We ran r²SCAN on SrNiAsH [P4/nmm] and found that its absolute value of the nuclear quadrupole coupling constant of nickel is 4.48 MHz, its Ni NQR frequency ν$_{NQR}$ (highest line) is 2.24 MHz, its EFG tensor eigenvalue V$_{zz}$ for As is 2.45 ×10²¹ V/m², its As quadrupolar asymmetry parameter η$_{Q}$ is 0.00, its absolute value of the nuclear quadrupole coupling constant of arsenic is 18.4 MHz and its As NQR frequency ν$_{NQR}$ (highest line) is 9.20 MHz.
We ran HSE on Rb4ThO4 [C2/m] and found that its calculated band gap E$_{g}$ is 2.32 eV.
We ran r²SCAN on Zr$_{6}$CuP$_{2}$ [P$\bar{6}$2m] and found that its ε$_{1}$ at 633 nm is 1.8 and its imaginary permittivity ε″ at 633 nm is 23.
We ran r²SCAN on MnB [Cmcm] and found that its elastic constant C$_{11}$ is 439 GPa, its elastic constant C$_{12}$ is 127 GPa, its elastic constant C$_{13}$ is 158 GPa, its elastic constant C$_{22}$ is 493 GPa, its elastic constant C$_{23}$ is 126 GPa and its elastic constant C$_{33}$ is 536 GPa.
When PdCuAuGa [Pmmm] is calculated with r²SCAN, the absolute value of the nuclear quadrupole coupling constant of copper is 17.2 MHz, the Cu NQR frequency ν$_{NQR}$ (highest line) is 8.64 MHz, the EFG tensor eigenvalue V$_{zz}$ for Ga is 1.63 ×10²¹ V/m², the Ga quadrupolar asymmetry parameter η$_{Q}$ is 0.32, the absolute value of the nuclear quadrupole coupling constant of gallium is 6.73 MHz and the Ga NQR frequency ν$_{NQR}$ (highest line) is 3.42 MHz.
When Rh$_{4}$Si$_{3}$P [Pm] is calculated with r²SCAN, the elastic constant C$_{44}$ is 120 GPa, the elastic constant C$_{55}$ is 111 GPa, the elastic constant C$_{66}$ is 86.2 GPa, the elastic constant C$_{15}$ is 7.7 GPa, the elastic constant C$_{25}$ is 3.0 GPa and the elastic constant C$_{35}$ is 2.9 GPa.
We ran r²SCAN on cubic Laves phase NpRu$_{2}$ and found that its ε$_{1}$ at 633 nm is -8.2 and its imaginary permittivity ε″ at 633 nm is 38.
We ran r2SCAN+U on Fr$_{2}$NaCeBr$_{6}$ [Fm$\bar{3}$m] and found that its average QTAIM atomic volume of Fr is 47.5 Å3, its average QTAIM atomic volume of Na is 9.3 Å3, its average QTAIM atomic volume of Ce is 20.5 Å3 and its average QTAIM atomic volume of Br is 43.6 Å3.
We ran r²SCAN on Y2AuSe [Cmcm] and found that its reflectance at 450 nm is 24 %, its reflectance at 550 nm is 46 %, its reflectance at 633 nm is 51 % and its reflectance at 650 nm is 52 %.
We ran r²SCAN on CeNi$_{2}$B$_{2}$C [I4/mmm] and found that its elastic shear modulus is 68.5 GPa, its elastic modulus is 182 GPa, its Poisson ratio (ν) is 0.33, its density ρ is 7.25 g/cm^3, its bulk modulus is 181 GPa and its universal anisotropic index is 0.78.
When Ba$_{2}$SrAu [R3m] is calculated with r²SCAN, the mean atomic volume is 51.5 A^3/atom.
When Li$_{3}$Pd$_{4}$Sb [I4/mmm] is calculated with r²SCAN, the ρλ figure of merit along the worst transport axis is 18.8 ×10⁻¹⁶ Ω m².
We ran r²SCAN on RbSm$_{3}$F$_{10}$ [Fm$\bar{3}$m] and found that its EFG tensor eigenvalue V$_{zz}$ for Rb is 0.00 ×10²¹ V/m².
We ran r²SCAN on AgCrSnSe$_{4}$ [Imma] and found that its elastic constant C$_{11}$ is 94.6 GPa, its elastic constant C$_{12}$ is 39.1 GPa, its elastic constant C$_{13}$ is 50.2 GPa, its elastic constant C$_{22}$ is 113 GPa, its elastic constant C$_{23}$ is 58.1 GPa and its elastic constant C$_{33}$ is 86.5 GPa.
When Y3InN [Pm-3m] is calculated with r²SCAN, the volume-normalized absorption cross section of a small nanosphere in water (400–700 nm) is 16 μm²/μm³ and the volume-normalized absorption cross section of a small nanosphere in water (700–1350 nm) is 2.0 μm²/μm³.
We ran r²SCAN on KYP2S6 [P-1] and found that its mean Bader effective charge Q$_{B}$ of K is 0.84 e, its mean Bader effective charge Q$_{B}$ of Y is 2.06 e, its mean Bader effective charge Q$_{B}$ of P is 1.37 e and its mean Bader effective charge Q$_{B}$ of S is -0.94 e.